{"compound": "HF* → F* + H* on F-precovered Mo(110) (7.1 F atoms/nm²)", "system": "surface cell area 1.12 nm²", "method": "harmonic transition-state theory on RPBE//rev-vdW-DF2", "remark": "the layer rearranges into a higher form than its reference, and a lower one may exist", "base-10 logarithm of the per-site reverse rate constant in s⁻¹ at 300 °C and unit coverages": 0.2}
{"compound": "clean copper (111) surface", "system": "reaction HfCp(NMe2)3 → C11H22HfN3* + H* (by C-H scission; HfCp(NMe2)3 = (cyclopentadienyl)tris(dimethylamido)hafnium) at a full inhibitor layer of pyrrole (bound by pyrrole → C4H4N* + ½ H2; 4.0 per nm²), cell footprint 1.48 nm², gas pressure set to 10 Pa", "method": "transition-state theory on optB88-vdW//r2SCAN+rVV10", "remark": "not checked against measurements; a product has no bond to the surface, and might desorb; an unconfirmed saddle; assumes that the H is carried off; the inhibitors move aside, over an unknown barrier; with estimated vibrations", "log10 of the net turnover frequency in s⁻¹ at 150 °C, neglecting competing reactions": -0.9, "log10 of the net turnover frequency in s⁻¹ at 250 °C, neglecting competing reactions": -1.2, "log10 of the net turnover frequency in s⁻¹ at 350 °C, neglecting competing reactions": -1.4}
{"compound": "hydroxylated α-cristobalite SiO2(101) with 4.9 single silanols per nm²", "system": "reaction O-MoCl4* + N2H4 → O-MoCl3(NHNH2)* + HCl (co-reactant's ligand exchange; following O-H* + MoCl5 → O-MoCl4* + HCl; the grafted Mo is bonded to one O of the surface), 1.63 nm² surface cell", "method": "r2SCAN+rVV10", "transition-state interatomic distance of the Mo–N bond made in the reaction [angstrom]": 2.04, "transition-state interatomic distance of the H–O bond made in the reaction [angstrom]": 1.01, "transition-state interatomic distance of the H–Cl bond made in the reaction [angstrom]": 1.82, "TS bond length of the N–H bond that is cleaved [angstrom]": 1.83, "TS bond length of the O–H bond that is cleaved [angstrom]": 1.04, "TS bond length of the Mo–Cl bond that is cleaved [angstrom]": 2.53}
{"compound": "gas-phase electron-impact dissociative ionization e + WSF2 → WF2⁺ + S + 2e", "method": "B2GP-PLYP-D3(BJ)//ωB97X-D3(BJ)", "remark": "not checked against measurements", "0 K thermochemical threshold energy [eV]": 14.05}
{"compound": "a-HfO2 with a surface OH coverage of 6.7 per nm²", "system": "reaction HfCl4 → HfCl3* + Cl* at a full inhibitor layer of trimethoxy(propyl)silane (bound by Si(nPr)(OMe)3 + H* → SiC5H13O2* + CH4O; 2.5 per nm²), cell footprint 1.19 nm², gas pressure set to 10 Pa", "method": "transition-state theory on ωB97M-V//r2SCAN+rVV10", "remark": "not checked against measurements; from a constrained structure, not a true saddle; in the adsorbed product the ligand only bridges to the surface; one patch of a glass that a learned potential made; the product can fall back, so it assumes a further step that takes 1 s; the top may be a constrained point on the way into the layer; with estimated vibrations", "log10 of the net turnover frequency in s⁻¹ at 150 °C, neglecting competing reactions": 3.4, "log10 of the net turnover frequency in s⁻¹ at 250 °C, neglecting competing reactions": 1.3, "log10 of the net turnover frequency in s⁻¹ at 350 °C, neglecting competing reactions": -1.1}
{"compound": "elementary step CHNH2* + * → NH2* + CH* on tetragonal MoSi2(112) with Si termination", "method": "optB88-vdW//rev-vdW-DF2", "remark": "not checked against measurements; the surface itself rearranges", "reaction energy for separately adsorbed reactants and products [eV]": -1.45}
{"compound": "Cu2O(100) with 5.6 bridging OH/nm² (model of native copper oxide)", "system": "bis(ethylcyclopentadienyl)ruthenium adsorbed on a full inhibitor layer of acetylacetone (enol) (bound by Hacac + OH* → C5H7O2* + H2O; 2.8 per nm²), less one molecule per cell,, 1.43 nm² supercell", "method": "transition-state theory on optB88-vdW//r2SCAN+rVV10", "remark": "not checked against measurements; with estimated vibrations", "Arrhenius activation energy for molecular desorption (250 °C) [eV]": 0.99, "log10 of the molecular desorption rate constant in s⁻¹ at 150 °C": 6.4, "log10 of the molecular desorption rate constant in s⁻¹ at 250 °C": 8.7, "log10 of the molecular desorption rate constant in s⁻¹ at 350 °C": 10.2}
{"compound": "isolated neutral Li–Al atom pair", "system": "lowest electronic state found, relative to the separated-atom limit", "method": "scalar-relativistic CCSD(T)", "remark": "not checked against measurements", "E_int at R = 1.2 Å [eV]": 8.532, "E_int at R = 1.3 Å [eV]": 6.346, "E_int at R = 1.4 Å [eV]": 4.685, "E_int at R = 1.5 Å [eV]": 3.396, "E_int at R = 1.6 Å [eV]": 2.395, "E_int at R = 1.8 Å [eV]": 1.057}
{"compound": "hydroxylated monoclinic ZrO2 (-111) surface with a bridging OH density of 4.5 nm⁻²", "system": "reaction O-H* + Ru(EtCp)2 → O-Ru(EtCp)* + EtCpH (Ru(EtCp)2 = bis(ethylcyclopentadienyl)ruthenium) at a full inhibitor layer of acetylacetone (enol) (bound by Hacac + OH* → C5H7O2* + H2O; 3.0 per nm²), less one molecule per cell,, cell footprint 1.33 nm², gas pressure set to 10 Pa", "method": "transition-state theory on ωB97M-V//r2SCAN+rVV10", "remark": "not checked against measurements; no saddle was found; the products lie above the transition state; the reference layer relaxed to a lower form; with estimated vibrations", "log10 of the reactive uptake coefficient at 250 °C": -18.3}
{"compound": "a free-standing (111) film of 5 cation layers cut from monoclinic (P21/c) Hf0.5Zr0.5O2", "system": "Hf and Zr in alternate planes, with 1 × (O replaced by 2 F) on each face per 49 Å² cell", "method": "one-shot HSE06 on r2SCAN+rVV10 orbitals and geometries", "remark": "not checked against measurements; the k-mesh can miss a band edge", "E_vac − E_CBM(bulk) at the surface with the higher vacuum level [eV]": 3.27, "bulk-referenced electron affinity (lower-vacuum-level side) [eV]": 3.24}
{"compound": "dissociative electron attachment to gas-phase CFCl2I yielding CFCl2⁻ + I", "method": "B2GP-PLYP-D3(BJ)//ωB97X-D3(BJ)", "remark": "not checked against measurements", "0 K thermochemical threshold energy [eV]": -0.15}
{"compound": "asymmetric Σ9[1-10](771)/(-5-57) tilt GB of an fcc Au bicrystal", "method": "RPBE", "remark": "the same calculation in r2SCAN missed its lab check; a lower structure may exist; may depend on the cell's size", "grain-boundary energy, γGB [J/m^2]": 0.255}